{"formula": "amorphous-phase Ga2O3", "case": "Ga atom (bonded to 4 O; 3.68 Å from the defect) at interstitial H (charge -1; as H on metal; nearest metals Ga at 1.5 Å, Ga at 2.2 Å, Ga at 2.7 Å, Ga at 2.8 Å and Ga at 2.9 Å)", "xc": "LAK on r2SCAN geometries", "remark": "such values missed their lab check; a learned potential made the glass; usually not the lowest form at this charge", "C_Q(⁷¹Ga) [MHz]": -18.0}
{"formula": "gas-phase reaction Ti(CH3CH(CH3)O)4 + CH3OH → Ti(CH3CH(CH3)O)3(CH3O) + CH3CH(CH3)OH", "xc": "ωB97X-D3(BJ)", "entropy of reaction at 298 K and 1 bar [J/(mol K)]": 23.9, "reaction zero-point energy change ΔE_ZPE [kJ/mol]": 0.2}
{"formula": "monoclinic hafnium oxide", "case": "W_{Hf}–H_{i} complex, charge 0, C1 symmetry, atom: the defect's H, with 1 W and 1 Hf as neighbours", "xc": "r²SCAN", "largest principal self-force constant with all other atoms frozen [eV/Å²]": 17.1, "self-force constant along the middle principal axis with the rest of the lattice frozen [eV/Å²]": 5.66, "smallest eigenvalue of the on-site force-constant matrix with all other atoms held fixed [eV/Å²]": 4.01, "ΔZPE (H − D, harmonic approximation) [meV]": 80}
{"formula": "pre-reaction complex of the gas-phase protolysis TaH2F3 + H2 → TaH3F2 + HF", "case": "multiplicity = 1", "xc": "PW6B95-D3(BJ)//ωB97X-D3(BJ)", "remark": "not checked against measurements", "298 K enthalpy referenced to the isolated reactants [kJ/mol]": -23.7}
{"formula": "SiH3Cl(ads) → SiH3(ads) + Cl(ads) on Si-terminated CoSi2(111) at a Cp precoverage of 4.0 nm⁻²", "case": "supercell area of 1.49 nm²", "xc": "RPBE//rev-vdW-DF2", "remark": "the layer has a lower arrangement that the search missed; a structure isn't fully relaxed; a lower path, on which other bonds change too, may exist; the barrier may be too low, as DFT didn't follow the whole path", "TS energy vs. gas-phase reactant [eV]": 2.29}
{"formula": "C", "sg": "Fd-3m", "case": "Au on C's site, charge +2, spin 1/2, about C3v symmetry, nucleus: C with 4 C at 1.52 to 1.55 Å, 2.25 Å from the atom with the most spin, mean of 3 alike", "xc": "r2SCAN on HSE06 geometries", "remark": "in a test radical the isotropic part was over 25% off the all-electron value", "A_iso(¹³C) [MHz]": 35.4, "¹³C anisotropic hyperfine parameter b (A∥ = a + 2b) [MHz]": 4.98}
{"formula": "Ni3Si", "sg": "Pm-3m", "case": "Pd on Ni's site", "xc": "r²SCAN", "remark": "not checked against measurements", "heat of solution of palladium (references: bulk Pd and bulk Ni) [eV]": 0.49}
{"formula": "hydroxylated α-Al2O3 (0001) facet with bridge-bonded OH at a surface concentration of 15.3/nm²", "case": "Br atom (bonded to Ga; accepting 2 H bonds from O; one of 3 alike) of intact adsorbed GaBr3, adsorption density 0.73 nm⁻²", "xc": "r2SCAN+rVV10", "Br–Ga bond length [Å]": 2.33, "shortest accepted hydrogen-bond distance r(H···A) with O as donor [Å]": 2.46, "vertical position with respect to the top non-H surface atom prior to adsorption [Å]": 3.0}
{"formula": "w-aluminum nitride", "case": "Ca_{Al}–Zn_{Al} complex, charge +1, spin 3/2, about Cs symmetry, nucleus: Al with 4 N at 1.86 to 1.90 Å, 1.9 Å from the atom with the most spin, mean of 2 alike, the lower in isotropic coupling's size of 2 such", "xc": "PBEsol on HSE06 geometries", "remark": "a state with opposed spins is lower; the ground state is unsure", "²⁷Al quadrupolar coupling constant [MHz]": 4.91, "Voronoi spin population of the atom [electrons]": -0.001}
{"formula": "zinc-blende GaAs", "sg": "F-43m", "case": "B on Ga's site next to a vacancy of Ga, charge -1, spin 1, about Cs symmetry, nucleus: As with 1 B at 2.12 Å and 2 Ga at 2.50 Å, with the most spin", "xc": "r2SCAN on HSE06 geometries", "remark": "the isotropic part lacks core polarization; in a test radical the isotropic part was over 25% off the all-electron value", "⁷⁵As isotropic hyperfine coupling constant a_iso [MHz]": 149, "⁷⁵As anisotropic HFCC (A∥ − A_iso)/2 [MHz]": 60.1}
{"formula": "α-cristobalite SiO2(101) slab with 4.9 single Si–OH groups per square nanometer of surface", "case": "reaction O-H* + SnMe4 → O-SnMe3* + CH4 (first ligand exchange), cell area 1.63 nm²", "xc": "RPBE//r2SCAN+rVV10", "remark": "not checked against measurements", "energy change on reactant adsorption (adsorbed minus separated) [eV]": 0.27, "reaction energy after byproduct desorption, relative to the separated reactants [eV]": -0.69, "reaction energy from isolated reactants to adsorbed products (before desorption) [eV]": -0.54, "energy of desorption of the volatile reaction product [eV]": -0.15}
{"formula": "SiH2Cl adsorbed on Si-terminated tetragonal WSi2(112) precovered with 8.0 Cl per nm²", "case": "1.24 nm² cell", "xc": "rev-vdW-DF2", "remark": "this method missed its lab check on clean surfaces; the surface itself rearranges; the layer rearranges into a higher form than its reference, and a lower one may exist; the layer has a lower arrangement that the search missed; may include a further rebuilding of the surface", "ΔE_form with SiH4, HCl and H2 gases as the energy reference [eV]": -1.04, "weakening of adsorption relative to the clean surface (positive if weaker) [eV]": 0.66}